| Crystal | Symmetry | Method | Result |
|---|---|---|---|
| Zn3Sr4Sb8 | I-42m | r2SCAN+rVV10 | mean Bader basin volume (Sr) 20.1 Å³; mean Bader basin volume (Zn) 16.9 Å³; mean Bader basin volume (Sb) 37.5 Å³ |
| Ca8PN4 | F-43m | r2SCAN | bulk modulus 52 GPa |
| RuZr2 | I4/mmm | r2SCAN | colour CIELAB (L*) 79; colour CIELAB (a*) -1; colour CIELAB (b*) -3; colour CIELAB (C*) 3 |
| Na2Si2S5 | Cmcm | r2SCAN shifted to the HSE06 gap | refractive index at long wavelengths 2.04; electronic permittivity 4.15; refractive index at 589 nm 2.10; birefringence at long wavelengths 0.024; birefringence at 589 nm 0.028; Abbe number 23 |